{"formula": "Na6S7Sn2", "sg": "No. 15", "case": "under biaxial strain of -2.25% in the (100) plane", "xc": "PBE", "longest distance from Sn to its first shell of neighbours [Å]": 2.471, "strain normal to the (100) plane [%]": 3.592}
{"formula": "AlB2N3", "sg": "No. 155", "case": "under 2 GPa", "xc": "r²SCAN+rVV10", "electron effective mass [m_e]": 0.62}
{"formula": "AlN", "sg": "F-43m", "xc": "LDA", "calculated band gap [eV]": 3.23, "experiment": "band gap 5.34 eV (zincblende)"}
{"formula": "Ti3SiC4", "sg": "P-43m", "xc": "PET-OMat-S (machine-learned potential)", "shear modulus (Hill average) [GPa]": 46.04, "Young's modulus (Hill average) [GPa]": 126.2, "elastic constant C11 [GPa]": 206.2, "elastic constant C12 [GPa]": 141.0, "elastic constant C44 [GPa]": 58.03, "Poisson's ratio (Hill average)": 0.371}
{"formula": "rutile stannic oxide", "sg": "No. 136", "case": "under biaxial strain of +0.8% in the (001) plane", "xc": "r2SCAN", "strain normal to the (001) plane [%]": -0.537}
{"formula": "SeO2 (selenium(IV) oxide)", "sg": "No. 26", "xc": "PBE+D3(BJ)", "remark": "doubtful", "electron effective mass [m_e]": 0.99}
{"formula": "rutile magnesium difluoride", "sg": "No. 136", "xc": "GW (G0W0@PBE)", "calculated band gap [eV]": 11.05, "experiment": "band gap 12.2 eV"}
{"formula": "MgCuSn", "sg": "F-43m", "xc": "PBE", "formation energy [eV/atom]": -0.18}